Simulation summary

Task: estimate the r²SCAN+D3(BJ) result for C$_{4}$H$_{6}$AuF$_{6}$N$_{2}$P in Pa$\bar{3}$ (remark: doubtful: the cell may not be fully relaxed).
Answer: calculated VBM–CBM gap 4.92 eV

Q: What does HSE12s give for ordered Ta$_{0.5}$Nb$_{0.5}$Sn$_{2}$ in I422?
A: The calculated VBM–CBM gap is 0.00 eV.

Task: estimate the evGW@r²SCAN result for GaAlBP$_{3}$ in Cm.
Answer: calculated VBM–CBM gap 1.87 eV

Task: estimate the HSE06 result for ZnSiS in P3m1 (lattice parameters set to HgSiS values).
Answer: calculated VBM–CBM gap 0.83 eV

Task: estimate the PBEsol result for Li$_{4}$Nb$_{4}$SO$_{7}$ in Cm ((001)-plane biaxial strain: +2.25%, cell clamped out of plane).
Answer: calculated VBM–CBM gap 1.20 eV

Q: What does LDA give for Ni$_{4}$Sn$_{3}$Sb in C2/m?
A: The calculated VBM–CBM gap is 0.00 eV.

Q: What does HSE06 give for Cd$_{4}$Hf$_{3}$SnO$_{12}$ in P$\bar{1}$ (ε_[001] = -3%, uniaxial)?
A: The calculated VBM–CBM gap is 3.80 eV.

Task: estimate the PBEsol result for BaSrCrNbO6 in F-43m (spins alternating (001) planes).
Answer: calculated VBM–CBM gap 0.51 eV

Task: estimate the PBEsol result for Al2HfVN4 in R3m (on the lattice of Cr2HfVN4).
Answer: calculated VBM–CBM gap 0.00 eV

Q: What does HSE06 give for Y$_{3}$Sb$_{2}$Bi in P$\bar{3}$m1?
A: The calculated VBM–CBM gap is 0.00 eV.

Task: estimate the LDA result for MoRu$_{5}$Si$_{4}$ in P4/mmm.
Answer: calculated VBM–CBM gap 0.00 eV

Task: estimate the HSEsol result for stannite copper zinc germanium selenide in I$\bar{4}$2m (pressure: 2 GPa).
Answer: calculated VBM–CBM gap 0.84 eV
In the lab, Cu2ZnGeSe4 (phase not stated) at ambient pressure shows a band gap of 1.63 eV (direct).

Q: What does HSE06 give for SnIn4S7 in P-3m1?
A: The calculated VBM–CBM gap is 0.46 eV.

Q: What does LC-ωPBE give for AuRhSe$_{2}$ in P6$_{3}$/mmc?
A: The calculated VBM–CBM gap is 5.06 eV.

Q: What does HISS give for Al5SiS4 in I4/m?
A: The calculated VBM–CBM gap is 0.00 eV.

Q: What does PBEsol give for MgAg$_{2}$SnSe$_{4}$ in I$\bar{4}$?
A: The calculated VBM–CBM gap is 0.19 eV.